Relaxed structures from a DFT study of COOH adsorbed on Mo(110) precovered with 5.3 I per nm²

They can include metastable forms and reference structures, such as a clean host or a free molecule. Learned potentials proposed many of the starting structures, and made any amorphous part.

A slab (CHI6Mo64O2), relaxed in rev-vdW-DF2 with the first 32 atoms held:
74
Lattice="10.9074 0 0 -3.6358 10.2836 0 0 0 22.5" pbc="T T F"
Mo 0 0 6
Mo 2.727 0 6
Mo 5.454 0 6
Mo 8.181 0 6
Mo -0.909 2.571 6
Mo 1.818 2.571 6
Mo 4.545 2.571 6
Mo 7.272 2.571 6
Mo -1.818 5.142 6
Mo 0.909 5.142 6
Mo 3.636 5.142 6
Mo 6.363 5.142 6
Mo -2.727 7.713 6
Mo 0 7.713 6
Mo 2.727 7.713 6
Mo 5.454 7.713 6
Mo 0.909 1.285 8.226
Mo 3.636 1.285 8.226
Mo 6.363 1.285 8.226
Mo 9.089 1.285 8.226
Mo 0 3.856 8.226
Mo 2.727 3.856 8.226
Mo 5.454 3.856 8.226
Mo 8.181 3.856 8.226
Mo -0.909 6.427 8.226
Mo 1.818 6.427 8.226
Mo 4.545 6.427 8.226
Mo 7.272 6.427 8.226
Mo -1.818 8.998 8.226
Mo 0.909 8.998 8.226
Mo 3.636 8.998 8.226
Mo 6.363 8.998 8.226
Mo 0.001 0.005 10.448
Mo 1.831 2.564 10.424
Mo 7.249 2.577 10.441
Mo 9.088 5.139 10.449
Mo 6.352 5.156 10.449
Mo -0.916 10.255 10.411
Mo 8.177 0.009 10.48
Mo -0.907 2.57 10.464
Mo 4.556 2.568 10.469
Mo 0.896 5.146 10.475
Mo 3.629 5.141 10.463
Mo -0.006 7.72 10.461
Mo 2.729 7.71 10.473
Mo 5.47 7.704 10.464
Mo 8.181 7.707 10.478
Mo 1.82 10.282 10.496
Mo 0.945 1.277 12.634
Mo 3.61 1.33 12.6
Mo 9.013 1.331 12.579
Mo 0.07 3.824 12.569
Mo 5.451 3.863 12.616
Mo 8.189 3.884 12.604
Mo 7.299 6.395 12.566
Mo 1.772 6.462 12.592
Mo -1.835 9.043 12.561
Mo 3.689 8.961 12.562
Mo 2.737 3.87 12.66
Mo 4.536 6.376 12.75
Mo 0.935 9.005 12.735
Mo 6.375 9.015 12.734
Mo 6.393 1.334 12.802
Mo -0.897 6.434 12.75
C 4.347 2.195 14.37
O 5.608 2.662 14.397
I -1.296 4.509 14.944
I 10.384 0.667 14.956
I 2.747 5.504 14.999
I 6.209 7.15 14.982
I -0.771 8.3 15
I 2.783 9.762 15.027
H 2.909 1.854 15.539
O 3.822 2.202 15.618

A slab (CHI6Mo64O2), relaxed in rev-vdW-DF2 with the first 32 atoms held:
74
Lattice="10.9074 0 0 -3.6358 10.2836 0 0 0 22.5" pbc="T T F"
Mo 0 0 6
Mo 2.727 0 6
Mo 5.454 0 6
Mo 8.181 0 6
Mo -0.909 2.571 6
Mo 1.818 2.571 6
Mo 4.545 2.571 6
Mo 7.272 2.571 6
Mo -1.818 5.142 6
Mo 0.909 5.142 6
Mo 3.636 5.142 6
Mo 6.363 5.142 6
Mo -2.727 7.713 6
Mo 0 7.713 6
Mo 2.727 7.713 6
Mo 5.454 7.713 6
Mo 0.909 1.285 8.226
Mo 3.636 1.285 8.226
Mo 6.363 1.285 8.226
Mo 9.089 1.285 8.226
Mo 0 3.856 8.226
Mo 2.727 3.856 8.226
Mo 5.454 3.856 8.226
Mo 8.181 3.856 8.226
Mo -0.909 6.427 8.226
Mo 1.818 6.427 8.226
Mo 4.545 6.427 8.226
Mo 7.272 6.427 8.226
Mo -1.818 8.998 8.226
Mo 0.909 8.998 8.226
Mo 3.636 8.998 8.226
Mo 6.363 8.998 8.226
Mo 1.837 2.585 10.415
Mo 6.366 5.156 10.427
Mo 2.716 7.689 10.4
Mo -0.923 10.273 10.433
Mo -0.004 0.016 10.45
Mo 8.185 0.004 10.508
Mo 7.272 2.546 10.472
Mo -0.904 2.57 10.471
Mo 4.541 2.572 10.453
Mo 0.903 5.133 10.49
Mo 3.618 5.139 10.467
Mo 9.088 5.138 10.454
Mo -2.724 7.718 10.489
Mo -0.004 7.716 10.469
Mo 5.45 7.709 10.475
Mo 1.832 10.28 10.46
Mo 3.608 1.31 12.533
Mo 0.917 1.296 12.597
Mo 0.079 3.805 12.59
Mo 5.48 3.872 12.558
Mo 8.157 3.911 12.592
Mo 7.306 6.409 12.607
Mo 1.852 6.456 12.613
Mo 4.548 6.472 12.645
Mo -1.854 9.027 12.612
Mo 0.917 8.959 12.598
Mo 3.608 9.013 12.611
Mo 9.066 1.242 12.707
Mo 6.35 1.337 12.727
Mo 2.736 3.888 12.737
Mo -0.917 6.445 12.731
Mo 6.372 8.979 12.746
O 7.666 1.057 14.435
C 3.635 10.067 14.431
I 4.667 2.447 14.893
I -1.341 4.485 14.926
I -0.117 0.519 15.009
I 6.099 7.086 15
I -0.493 8.319 14.976
I 2.422 5.503 15.168
H 2.944 8.753 15.596
O 3.289 9.668 15.675

A slab (CHI6Mo64O2), relaxed in rev-vdW-DF2 with the first 32 atoms held:
74
Lattice="10.9074 0 0 -3.6358 10.2836 0 0 0 22.5" pbc="T T F"
Mo 0 0 6
Mo 2.727 0 6
Mo 5.454 0 6
Mo 8.181 0 6
Mo -0.909 2.571 6
Mo 1.818 2.571 6
Mo 4.545 2.571 6
Mo 7.272 2.571 6
Mo -1.818 5.142 6
Mo 0.909 5.142 6
Mo 3.636 5.142 6
Mo 6.363 5.142 6
Mo -2.727 7.713 6
Mo 0 7.713 6
Mo 2.727 7.713 6
Mo 5.454 7.713 6
Mo 0.909 1.285 8.226
Mo 3.636 1.285 8.226
Mo 6.363 1.285 8.226
Mo 9.089 1.285 8.226
Mo 0 3.856 8.226
Mo 2.727 3.856 8.226
Mo 5.454 3.856 8.226
Mo 8.181 3.856 8.226
Mo -0.909 6.427 8.226
Mo 1.818 6.427 8.226
Mo 4.545 6.427 8.226
Mo 7.272 6.427 8.226
Mo -1.818 8.998 8.226
Mo 0.909 8.998 8.226
Mo 3.636 8.998 8.226
Mo 6.363 8.998 8.226
Mo 5.452 0.001 10.436
Mo -0.903 2.559 10.418
Mo 1.832 2.586 10.432
Mo -2.729 7.732 10.424
Mo 5.444 7.697 10.425
Mo 8.178 0.024 10.475
Mo 10.905 0.001 10.455
Mo 4.55 2.562 10.478
Mo 7.287 2.566 10.508
Mo 0.905 5.141 10.453
Mo 3.636 5.142 10.476
Mo 6.37 5.146 10.453
Mo 9.087 5.143 10.479
Mo -0.009 7.708 10.489
Mo 2.725 7.717 10.454
Mo -0.909 10.267 10.477
Mo 0.882 1.348 12.536
Mo 6.376 8.942 12.537
Mo 3.677 1.291 12.638
Mo 0.029 3.837 12.62
Mo 8.244 3.799 12.616
Mo 2.702 3.887 12.593
Mo 4.565 6.413 12.592
Mo 7.244 6.447 12.617
Mo -0.986 6.491 12.582
Mo 0.924 9.011 12.607
Mo 3.59 8.989 12.588
Mo 6.34 1.244 12.67
Mo 5.45 3.886 12.72
Mo 1.828 6.423 12.736
Mo 9.074 1.277 12.819
Mo -1.803 9.018 12.762
C 7.976 1.545 14.675
O 6.733 1.248 14.776
I 7.258 10.27 14.838
I 7.103 4.945 14.948
I 0.181 5.389 14.926
I 3.772 2.976 14.972
I 3.533 7.45 14.975
I -0.109 9.269 15.153
O 8.554 1.908 15.845
H 7.854 1.87 16.538

A slab (CHI6Mo64O2), relaxed in rev-vdW-DF2 with the first 32 atoms held:
74
Lattice="10.9074 0 0 -3.6358 10.2836 0 0 0 22.5" pbc="T T F"
Mo 0 0 6
Mo 2.727 0 6
Mo 5.454 0 6
Mo 8.181 0 6
Mo -0.909 2.571 6
Mo 1.818 2.571 6
Mo 4.545 2.571 6
Mo 7.272 2.571 6
Mo -1.818 5.142 6
Mo 0.909 5.142 6
Mo 3.636 5.142 6
Mo 6.363 5.142 6
Mo -2.727 7.713 6
Mo 0 7.713 6
Mo 2.727 7.713 6
Mo 5.454 7.713 6
Mo 0.909 1.285 8.226
Mo 3.636 1.285 8.226
Mo 6.363 1.285 8.226
Mo 9.089 1.285 8.226
Mo 0 3.856 8.226
Mo 2.727 3.856 8.226
Mo 5.454 3.856 8.226
Mo 8.181 3.856 8.226
Mo -0.909 6.427 8.226
Mo 1.818 6.427 8.226
Mo 4.545 6.427 8.226
Mo 7.272 6.427 8.226
Mo -1.818 8.998 8.226
Mo 0.909 8.998 8.226
Mo 3.636 8.998 8.226
Mo 6.363 8.998 8.226
Mo 4.545 2.582 10.45
Mo 6.38 5.13 10.401
Mo 0.911 5.16 10.445
Mo 4.529 10.276 10.445
Mo 5.447 0.002 10.477
Mo -0.897 2.563 10.466
Mo 1.821 2.566 10.48
Mo 7.287 2.569 10.478
Mo -1.811 5.128 10.477
Mo 3.63 5.147 10.468
Mo -0.004 7.718 10.477
Mo 2.737 7.706 10.456
Mo 5.447 7.717 10.468
Mo 8.171 7.708 10.45
Mo -3.63 10.283 10.48
Mo -0.905 10.281 10.472
Mo 4.639 6.361 12.52
Mo 6.297 1.305 12.586
Mo 5.5 3.816 12.646
Mo 2.697 3.88 12.588
Mo 8.125 3.895 12.595
Mo 7.325 6.397 12.646
Mo -0.95 6.483 12.586
Mo 0.956 8.965 12.572
Mo 6.331 9.018 12.588
Mo 9.054 1.161 12.694
Mo 0.878 1.307 12.658
Mo 3.619 1.316 12.739
Mo 0.105 3.931 12.693
Mo 1.805 6.423 12.726
Mo -1.852 9.003 12.739
Mo 3.635 9.011 12.726
O 9.434 2.971 14.056
C -0.346 2.174 14.205
I 3.545 7.134 14.919
I 7.403 0.588 15.039
I 4.012 3.265 14.986
I 0.095 5.681 15.04
I 7.348 7.985 14.986
I -0.18 9.768 14.964
O -0.044 1.959 15.512
H -0.703 2.43 16.067

A slab (CHI6Mo64O2), relaxed in rev-vdW-DF2 with the first 32 atoms held:
74
Lattice="10.9074 0 0 -3.6358 10.2836 0 0 0 22.5" pbc="T T F"
Mo 0 0 6
Mo 2.727 0 6
Mo 5.454 0 6
Mo 8.181 0 6
Mo -0.909 2.571 6
Mo 1.818 2.571 6
Mo 4.545 2.571 6
Mo 7.272 2.571 6
Mo -1.818 5.142 6
Mo 0.909 5.142 6
Mo 3.636 5.142 6
Mo 6.363 5.142 6
Mo -2.727 7.713 6
Mo 0 7.713 6
Mo 2.727 7.713 6
Mo 5.454 7.713 6
Mo 0.909 1.285 8.226
Mo 3.636 1.285 8.226
Mo 6.363 1.285 8.226
Mo 9.089 1.285 8.226
Mo 0 3.856 8.226
Mo 2.727 3.856 8.226
Mo 5.454 3.856 8.226
Mo 8.181 3.856 8.226
Mo -0.909 6.427 8.226
Mo 1.818 6.427 8.226
Mo 4.545 6.427 8.226
Mo 7.272 6.427 8.226
Mo -1.818 8.998 8.226
Mo 0.909 8.998 8.226
Mo 3.636 8.998 8.226
Mo 6.363 8.998 8.226
Mo 2.719 0.017 10.426
Mo 0.899 5.103 10.391
Mo 3.655 5.15 10.446
Mo 7.262 10.277 10.438
Mo 1.816 2.571 10.451
Mo 4.54 2.566 10.484
Mo 7.271 2.576 10.453
Mo 9.993 2.573 10.486
Mo -1.812 5.148 10.478
Mo 6.355 5.156 10.471
Mo -2.719 7.72 10.456
Mo 0 7.703 10.48
Mo 2.72 7.71 10.45
Mo 5.45 7.714 10.475
Mo 1.806 10.27 10.491
Mo 4.557 10.274 10.465
Mo 0.954 1.239 12.55
Mo 6.441 1.286 12.538
Mo 2.675 3.917 12.557
Mo 8.127 3.88 12.573
Mo -0.833 6.357 12.598
Mo 1.837 6.412 12.628
Mo 4.503 6.473 12.606
Mo -1.819 9.027 12.635
Mo 6.383 8.996 12.573
Mo 0.852 9.091 12.61
Mo 3.659 1.314 12.747
Mo 9.086 1.29 12.718
Mo -0.02 3.855 12.745
Mo 5.47 3.86 12.735
Mo 7.276 6.461 12.716
Mo 3.636 8.967 12.771
C 2.042 7.484 14.421
O 2.068 8.817 14.375
I 1.829 2.546 14.88
I 5.417 1.811 15.016
I 5.634 5.689 14.993
I -1.808 7.481 14.968
I 5.308 9.702 15.018
I 9.15 3.358 15.061
H 2.058 6.074 15.666
O 2.111 7.051 15.696
